| compound | symmetry | theory | bulk modulus [GPa] |
|---|---|---|---|
| ordered Cd0.8Hg0.2Se | No. 119 | Stillinger-Weber (force field) | 53 |
| ordered Mg0.2Cd0.8S0.6Te0.1Se0.3 | No. 6 | PET-OMAD-S (machine-learned potential) | 53 |
| Ru3VGe2 | No. 123 | PET-OMat-S (machine-learned potential) | 213 |
| CrFeCo4 | P-1 | MEAM (force field) | 206 |
| Tl2MgSiTe4 | No. 121 | DFT-PBEsol | 27 |
| TlCs2As | No. 11 | DFT-PBEsol | 12 |
| Sr2Ag2Ge | C2/c | PET-OMat-S (machine-learned potential) | 40 |
| Mg3ScNi4 | P4/mmm | MACE-MPA-0 (machine-learned potential) | 87 |